We ran rev-vdW-DF2 on CH₃NH/NiSi(010) (Ni/Si-terminated, axis convention b < a < c) and found that its minimum bond length from adsorbed-species nitrogen to surface silicon is 1.94 Å, its intramolecular C–H bond length of the adsorbed species is 1.10 Å, its intramolecular C–N bond length of the adsorbed species is 1.49 Å and its intramolecular N–H bond length of the adsorbed species is 1.03 Å.
When MeNH2 adsorbed on bare CoSi2(111), ending in a Si-Co-Si trilayer (molecular adsorption, coverage 0.91 nm⁻²) is calculated with r2SCAN+rVV10, the min. d(N–Si), adsorbate N to surface Si is 1.94 Å, the largest C-N bond length change upon adsorption is 0.024 Å, the largest C-H bond length change upon adsorption is -0.010 Å and the largest N-H bond length change upon adsorption is 0.010 Å.